Computed values

Compound  Space group  System  Functional  Remark  Result
low-density a-InGaZnO4 (ρ = 4.75 g/cm³)  -  O atom (bonded to 2 Ga and 1 Zn at 1.81 to 1.97 Å), defect-free, quenched sample 7  LAK on r2SCAN geometries  such values missed their lab check; a learned potential made the glass  C_Q(¹⁷O) 4.27 MHz
gaseous Si(OH)2(OMe)2  -  name: dihydroxydimethoxysilane  B2GP-PLYP-D3(BJ)//ωB97X-D3(BJ)  not checked against measurements  vertical ionisation energy (VIE) 10.66 eV; ionization energy (adiabatic) 9.89 eV
amorphous SiO2 with 4.1 OH per nm²  -  reaction O-H* + Ru(tmm)(CO)3 → O-Ru(CO)3(tmm·H)* (Ru(tmm)(CO)3 = tricarbonyl(trimethylenemethane)ruthenium), 1.45 nm² cell  HSE06-D3(BJ)//r2SCAN+rVV10  r2SCAN+rVV10 missed its lab check on barriers; one patch of a glass that a learned potential made; the reference surface relaxed to a lower form; the slab has a lower form  activation energy from the adsorbed state 1.05 eV; ETS − E(separated reactants) 0.12 eV
a-HfO2 (6.7 OH/nm²)  -  reaction GeH4 → GeH3* + H*, 1.19 nm² cell  ωB97M-V//r2SCAN+rVV10  r2SCAN+rVV10 missed its lab check on barriers; one patch of a glass that a learned potential made  activation energy from the adsorbed state 1.43 eV; ETS − E(separated reactants) 0.97 eV
a C dangling bond (backed by three C, a C on a Si site of the top layer) with added Cl near the interface of SiO2 on the polar faces of 4H-SiC (model 4)  -  1.1 Å into the 4H-SiC from interface 1, the Si face, (0001), of 4H-SiC against SiO2  r²SCAN  one site in one model; the site was built around H, so may be tight; a lower structure may be missing; not checked against measurements  binding energy with respect to atomic Cl (positive = exothermic binding), q = 0 → 0 2.56 eV; Eb(Cl) (free-atom reference, EF = EV of 4H-SiC, positive if bound) 1.51 eV; energy cost of removing the bound Cl as a free atom with EF at mid-gap of 4H-SiC 2.56 eV; Eb vs. free Cl atom (EF = Ec of 4H-SiC, > 0 if bound) 2.56 eV
amorphous Al2O3 layer between (001)-oriented TaN electrodes with an additional 4.8 oxygen atoms per square nanometre  -  O atom (bonded to 2 Al at 1.74 to 1.79 Å and 1 Ta at 2.09 Å; 1.9 Å into the amorphous Al2O3 from the electrode's outer plane) in a stack  PBEsol ΔSCF on r2SCAN geometries  atoms' shifts narrowly missed their lab check; one small model of the interface; the stack has a lower, rebuilt form; the oxide's binding energies are probably too high  O 1s core-level binding energy referenced to EF and calibrated against one experimental peak 531.70 eV
bare Ru(0001)  -  reaction Ru(tmm)(CO)3 → C7H5O3Ru* + H* (by C-H scission; Ru(tmm)(CO)3 = tricarbonyl(trimethylenemethane)ruthenium) at a full inhibitor layer of acetic acid (bound by AcOH → C2H3O2* + ½ H2; 7.6 per nm²), 1.57 nm² cell, gas at 10 Pa  transition-state theory on r2SCAN+rVV10  not checked against measurements; from a constrained structure, not a true saddle; the final products' energy is unknown; the inhibitors move aside, over an unknown barrier; with estimated vibrations  common logarithm of the net per-site reaction rate in s⁻¹ at 150 °C, competition from other reactions ignored -61.1; common logarithm of the net per-site reaction rate in s⁻¹ at 250 °C, competition from other reactions ignored -49.6; common logarithm of the net per-site reaction rate in s⁻¹ at 350 °C, competition from other reactions ignored -41.8
vacuum-separated ZrO2 (100) slab containing 6 cation planes and constructed from the nonpolar orthorhombic structure (space group Pbcn)  -  indexed on a 5.0 × 5.6 × 5.2 Å cell, with 1 H2O taken up on each face per 29 Å² cell  LDA on r2SCAN+rVV10 geometries  not checked against measurements  E(parent bulk) − E(monoclinic P21/c bulk) 198.1 meV per cation
a single Cu adatom on W(110) with Ga in a quarter of its top layer  -  -  r2SCAN+rVV10  the added element's arrangement is assumed  shortest distance to an Ga atom at the transition state of the lowest-barrier hop 2.36 Å; perpendicular height at the transition state for the most favourable hop, referenced to the clean surface's highest atom 1.65 Å; Bader charge in the transition state (TS) of the easiest hop -0.15 e; Hirshfeld spin moment (absolute value) of the diffusing adatom at the top of the lowest hopping barrier 0.00 Bohr magnetons
gaseous ZnEt2(NH3)  -  -  PBE0-D3(BJ)  -  electric dipole moment 3.33 D; ε_HOMO -5.93 eV; calculated ΔE_HOMO-LUMO 5.26 eV; ZPE correction to the electronic energy 435.3 kJ/mol; S°(298 K) 434 J/(mol K); strongest IR band position (harmonic) 1111 cm^-1
gaseous Zn(C2H5)Cl  -  -  PBE0-D3(BJ)  -  distance from the Zn center to the coordinated C atom 1.925 Å; distance from the Zn center to the coordinated Cl atom 2.094 Å; q_IAO(Zn) of the central atom 1.21 e; q(Zn) from Bader analysis, central atom 0.91 e
Ge  Fd-3m  Ge vacancy at the perfect screw dislocation, Burgers vector 1/2⟨110⟩, line along ⟨110⟩, core structure: glide set, reconstructed with a double period, one defect per 16.1 Å of line  r²SCAN  this method missed its lab check in Si; the clean dislocation would itself be charged; the clean core has a lower form  dislocation binding energy (positive = attractive), EF at 48% of the gap above the VBM, charge 0 at the core and -2 in the bulk 1.77 eV
gas-phase dissociative electron attachment e⁻ + ZnMe(NC4H8) → Zn(NC4H8)⁻ + CH3  -  ligand: pyrrolidino  r2SCAN-D4//ωB97X-D3(BJ)  not checked against measurements  reaction threshold energy from thermochemistry at 0 K 1.64 eV
bare (100) face of TiN  -  reaction Si(nPr)(OMe)3 → Si(nPr)(OMe)2* + OMe* (Si(nPr)(OMe)3 = trimethoxy(propyl)silane), 1.16 nm² cell  rev-vdW-DF2//r2SCAN+rVV10  not checked against measurements  final-state energy with products adsorbed, relative to reactants at infinite separation -1.61 eV
amorphous multicomponent oxide with In, Ga and Zn cations in a mole ratio of 1:3:2  -  In atom (neighbours O at 2.00, 2.05, 2.06 and 2.07 Å; nearest metal Zn at 2.79 Å; 4.63 Å from the defect) at an O vacancy (charge +1; the missing O was bonded to 2 In and 2 Zn; nearest metals In at 2.0 Å, Zn at 2.1 Å, Zn at 2.3 Å, In at 2.8 Å and Zn at 3.2 Å)  r²SCAN  not checked against measurements; a learned potential made the glass; this method's Ga and In couplings were 30 to 70% too small in two measured radicals; the isotropic part lacks core polarization; this form is never the stable one in HSE06  ¹¹⁵In isotropic hyperfine coupling constant 46.1 MHz; principal value of A(¹¹⁵In) with the smallest magnitude 44.6 MHz; A_mid(¹¹⁵In) (hyperfine principal value of intermediate magnitude) 44.8 MHz; ¹¹⁵In hyperfine coupling tensor principal component (largest in magnitude) 49.1 MHz
TiSi2  Fddd  F migration by the interstitial mechanism, with a the shortest axis and c the longest, in the slowest direction, along [010]  r2SCAN+rVV10 + harmonic transition-state theory on rescaled r2SCAN geometries and vibrations  not checked against measurements; most of the impurity would be trapped at vacancies, so a measured diffusivity would be lower  log₁₀[D(100 °C)/(m² s⁻¹)] -14.6; log₁₀[D(400 °C)/(m² s⁻¹)] -11.2; log₁₀[D(800 °C)/(m² s⁻¹)] -9.6; Arrhenius activation energy Ea of diffusion at 400 °C 0.57 eV; base-10 logarithm of the Arrhenius prefactor for diffusion in m²/s at 400 °C -6.9
the gas-phase ion-pair formation e⁻ + W(C6H6) → W⁻ + C6H6⁺ + e⁻  -  -  PBE0-D3(BJ)//ωB97X-D3(BJ)  not checked against measurements; a ground state's spin is unsure  reaction threshold energy from thermochemistry at 0 K 10.24 eV
adsorbate-free Si(100) with buckled Si-Si dimers in a p(2×2) arrangement  -  surface Si atom (bonded to 3 Si, and to Ge of the adsorbate; 0.3 Å below the adsorbate-free surface's top heavy atom) beside reacted GeH4 (split into GeH3 (on Si) and H (on Si)), coverage 0.85 per nm²  r2SCAN ΔSCF on r2SCAN+rVV10 geometries  its lab check passed, but had no case like this; other products may be lower  silicon 2p3/2 ionisation energy referred to the adsorbate-free surface's vacuum level after calibration against a single measured line 104.50 eV; Si 2p3/2 chemical shift referenced to the substrate's own Si 2p3/2 line 0.26 eV; initial-state term of ΔEB(Si 2p3/2) relative to the substrate line 0.19 eV; relaxation contribution to the Si 2p3/2 chemical shift with respect to the substrate peak 0.07 eV
bond cleavage in CH2CCH2* yielding CH2CCH* + H* on ε-TaN(10-11) terminated by N atoms  -  -  optB88-vdW//rev-vdW-DF2  the same calculation in rev-vdW-DF2 missed its lab check  intrinsic activation energy of the surface step, from the adsorbed reactant 0.43 eV; ETS relative to the gas-phase reactant -2.96 eV
[Ta(NO3)(OH)4(H2O)] dissolved in water  -  octahedral, singlet, ligand bound by 1 O; ligand, in any protonation state: nitrate  B3LYP-D4/C-PCM with 12 explicit outer waters  -  average Ta–O(ligand) bond length 2.353 Å; average Ta–OH bond length 1.926 Å; average Ta–OH₂ bond length 2.160 Å; number of hydrogen bonds accepted from the solute by outer-shell water molecules 5; number of H-bonds accepted by the solute from the outer waters 6
gaseous [Al(vinyl)3]2  -  -  PBE0-D3(BJ)  -  electric dipole moment 0.09 D; ε_HOMO -7.45 eV; calculated ΔE_HOMO-LUMO 5.88 eV; ZPE correction to the electronic energy 666.2 kJ/mol; S°(298 K) 623 J/(mol K); strongest IR band position (harmonic) 536 cm^-1
gaseous Ir(SiH3)(CO)  -  name: carbonyl(silyl)iridium  ωB97M-V//ωB97X-D3(BJ)  -  Ir 5d character of the vertically ionized orbital 77 %; Ir 6s character of the vertically ionized orbital 19 %; r_rms of the orbital vacated on vertical ionisation 1.3 Å
clean (111) surface of rhodium  -  O atom (bonded to C; O-C 1.14 Å; one of 2 alike) of intact adsorbed dicobalt hexacarbonyl tert-butylacetylene, coverage 1.01 per nm²  r2SCAN on r2SCAN+rVV10 geometries  at best metastable, as a reacted form is lower  Bader charge on O in the ground state -1.13 e; Bader atomic charge q(O) in the core-hole final state, hole charge counted -0.72 e; increase in the adsorbate's Bader electron population with the core hole (an overestimate of the charge transfer) 0.90
gaseous HfH2Cl2  -  name: dichlorodihydridohafnium  r2SCAN-D4//ωB97X-D3(BJ)  not checked against measurements  vertical ionisation energy (VIE) 10.79 eV; first adiabatic ionization energy (cation relaxes to a rearranged structure) 8.99 eV; EA_vert 0.71 eV; AEA 0.93 eV; first VDE of the corresponding monoanion 1.54 eV